AuBa2Ge3Pd4 (#115) by r²SCAN+SOC => density of states within about 0.4 eV of the Fermi energy 0.514 states/eV per atom